crystal  space group  case  method  remark  result
CaMgHfZrN4  P2/m, No. 10  -  DFT-HSE06  -  theoretical density 6.590 g cm⁻³; mean distance to the closest neighbouring atom 2.260 Å; cell parameter a 5.627 Å; cell parameter along the b axis 3.246 Å; lattice parameter c 5.708 Å; β (conventional cell) 109.4 °
RbNaAuAs  Ama2, No. 40  -  PET-OMAD-S (machine-learned potential)  -  lowest ω_opt(Γ) (< 0 if imaginary) 49.46 cm⁻¹
CaZrP2O8  P-3m1, No. 164  -  SCAN  doubtful  harmonic mean of the directional hole effective masses 2.722 mₑ
AuGa5  P-62m, No. 189  -  PET-OMat-S (machine-learned potential)  -  lowest ω_opt(Γ) (< 0 if imaginary) -25.59 cm⁻¹
HfTa3Cr8  P-4m2  -  PET-OMat-S (machine-learned potential)  -  ΔHf -0.1 eV/atom
LiRh2Mg  Fm-3m, No. 225  -  DFT-PBEsol  -  ΔHf -0.1 eV/atom
Ir5Ni  P4/mmm  -  OFR2  -  density of states within about 0.2 eV of the Fermi energy 1.009 states/eV per atom
ScSbCo2O6  R3  -  PET-OMat-S (machine-learned potential)  not the ground state  G_Hill 75.19 GPa; Young's modulus E in the Hill approximation 196.0 GPa; C11 279.8 GPa; C12 132.3 GPa; C13 110.0 GPa; C33 239.8 GPa
SiP  R-3m, No. 166  biaxial ε∥ = -2%, (0001) plane  r²SCAN+D3(BJ)  -  strain energy Es 11.47 meV/atom; average in-plane stress (σxx + σyy)/2 (tensile > 0) -4.650 GPa
RbAuS2O8  P-1  -  mBEEF  -  ΔHf -1.5 eV/atom
EuMn2P2  P-3m1, No. 164  -  DFT-r2SCAN  -  ΔHf -0.9 eV/atom
Sc2GaAl  Pmma  -  DFT-r2SCAN  -  mean atomic volume 19 A^3/atom